DFT (r2SCAN) run on orthorhombic molybdenum carbide (Mo₂C) (Pbcn, no. 60), uniaxial tension along [010] in the ζ-Fe₂N-type cell (a < c < b), remaining stress components fully relaxed (remark: past the first instability in r2SCAN) finished: interatomic distance of the most elongated Mo-C neighbor pair at 12.5% strain in tension = 2.198 Å, interatomic distance of the most elongated Mo-C neighbor pair at 15% strain in tension = 2.222 Å, interatomic distance of the most elongated Mo-C neighbor pair at 17.5% strain in tension = 2.245 Å, interatomic distance of the most elongated Mo-C neighbor pair at 20% strain in tension = 2.270 Å